1. Mg4IrIn (space group C2/c): r2SCAN V/N 21.3 Å³ per atom
2. Ru2ZnB (space group Cmcm, orthorhombic): r2SCAN unscreened free-electron (Drude) plasma energy 4.55 eV, minimum principal-axis bare plasma energy ħω_p,min 2.79 eV, energy of the lowest plasmon mode 15.71 eV, total solar absorptance of an opaque surface 43 %, visible light transmittance of a 10 nm film 18 %, hyperbolic window width 0.00 eV
3. Ba2Se (space group P-3m1, trigonal): r²SCAN+rVV10 V/N 48.3 Å³ per atom
4. Cd(IO3)F (space group P212121, orthorhombic): r2SCAN V/N 14.7 Å³ per atom
5. Ca3Sc2Si3O12 garnet: r2SCAN size of the Sc NMR quadrupolar coupling C_Q 11.0 MHz, highest NQR transition frequency for Sc 2.36 MHz, silicon electric field gradient (V_zz) -1.77 ×10²¹ V/m², EFG asymmetry parameter η at the Si site 0.00, oxygen electric field gradient (V_zz) 5.79 ×10²¹ V/m², EFG asymmetry parameter η at the O site 0.25
6. Sc5Au2 (space group Ibam, orthorhombic): r2SCAN minimum Sc–Au interatomic distance 2.68 Å
7. cubic vacancy-ordered double perovskite Rb2SnI6: r²SCAN+rVV10 rubidium electric field gradient (V_zz) 0.00 ×10²¹ V/m², tin electric field gradient (V_zz) 0.00 ×10²¹ V/m², iodine electric field gradient (V_zz) 55.1 ×10²¹ V/m², EFG asymmetry parameter η at the I site 0.00, size of the I NMR quadrupolar coupling C_Q 917 MHz, highest NQR transition frequency for I 275 MHz
8. Sr4MnF10 (space group I4/m): r²SCAN+U mean local plus induced spin moment per Mn atom 5 Bohr magnetons
9. CaMo2O7 (space group P21, monoclinic): r2SCAN average Bader volume of Ca 12.1 Å3, average Bader volume of Mo 11.7 Å3, average Bader volume of O 19.2 Å3
10. Fr3(B12H12)At (space group R-3m, rhombohedral): r2SCAN ab-plane hole mass 1.1 m_e, hole mass parallel to the c-axis 1.4 m_e
11. CoV3Sb2(PO4)6 (space group P1, triclinic): r²SCAN+U cobalt electric field gradient (V_zz) 8.31 ×10²¹ V/m², EFG asymmetry parameter η at the Co site 0.04, size of the Co NMR quadrupolar coupling C_Q 84.4 MHz, highest NQR transition frequency for Co 18.1 MHz
12. La3Cu4Sn4 (space group Immm, orthorhombic): r2SCAN Fermi-level DOS projected onto La 5d orbitals (per eV per La atom) 0.38, Fermi-level DOS projected onto La 4f orbitals (per eV per La atom) 0.047, Fermi-level DOS projected onto Cu 3d orbitals (per eV per Cu atom) 0.083, Fermi-level DOS projected onto Sn 5s orbitals (per eV per Sn atom) 0.010, Fermi-level DOS projected onto Sn 5p orbitals (per eV per Sn atom) 0.23
13. Ba6Rh2Pt (space group P-31m, trigonal): r2SCAN net spin moment with SOC 0.92 μB per formula unit
14. Ba6SrIr (space group C2/c, monoclinic): r2SCAN stiffness coefficient c46 0.6 GPa
15. La3Ga2Ge3 (space group Cmcm): r2SCAN La 5d electron count per atom (filled states) 2.2, centroid of the occupied La 5d PDOS (E_F = 0) -2.22 eV, La 4f electron count per atom (filled states) 0.2, centroid of the occupied La 4f PDOS (E_F = 0) -1.53 eV, Ga 4s electron count per atom (filled states) 1.1, centroid of the occupied Ga 4s PDOS (E_F = 0) -5.90 eV
16. AlTe (space group P-3m1, trigonal): r²SCAN+rVV10 ΔE(VB1–VB2) 1.27 eV
17. Nb4Fe4Si7 (space group I4/mmm): r2SCAN elastic shear modulus 128 GPa, Young's modulus (Y) 315 GPa, Poisson's ratio (μ) 0.23, D_calc 6.63 g/cc, K 193 GPa, universal elastic anisotropy (A_U) 0.06
18. ordered Hf0.5Ti0.5Zn (space group P4/mmm, tetragonal): r2SCAN reflectivity at 450 nm 49 %, reflectivity at 550 nm 49 %, reflectivity at 633 nm 53 %, reflectivity at 650 nm 53 %
19. LaGaBi2 (space group P4/mmm, tetragonal): r²SCAN+rVV10 intraband plasma frequency 6.44 eV, v_F,rms 8.56 ×10⁵ m/s, ρ_0 × λ 11.0 ×10⁻¹⁶ Ω m², ħω_p,min 4.37 eV, largest principal plasma frequency 7.26 eV, product of bulk resistivity and mean free path (ρ_0λ) along the optimal axis 9.07 ×10⁻¹⁶ Ω m²
20. La2IrCu (space group Amm2, orthorhombic): r2SCAN elastic shear modulus 18.5 GPa, Young's modulus (Y) 51.1 GPa, Poisson's ratio (μ) 0.38, D_calc 9.09 g/cc, K 72.5 GPa, universal elastic anisotropy (A_U) 0.57
21. TiPdAs (space group Pnma, orthorhombic): r2SCAN Ti magnetic moment 0.74 Bohr magnetons, Pd magnetic moment 0.05 Bohr magnetons, As magnetic moment -0.04 Bohr magnetons
22. Ga2Te2Se (space group Imm2, orthorhombic): r²SCAN+rVV10 shifted to the HSE06 gap n_∞ 2.89, high-frequency dielectric constant 8.33, index of refraction n for 589 nm light 3.34, optical birefringence (λ → ∞) 0.066, birefringence Δn at 589 nm 0.158, photon energy hν at the 1 per micron onset of direct absorption 2.05 eV
23. Cu2GeSiTe4 (space group Fmm2, orthorhombic): r²SCAN+rVV10 minimum Si–Te interatomic distance 2.50 Å, minimum Cu–Te interatomic distance 2.55 Å, minimum Ge–Te interatomic distance 2.81 Å
24. LiGd2AsS2 (space group Immm, orthorhombic): r2SCAN V/N 23.5 Å³ per atom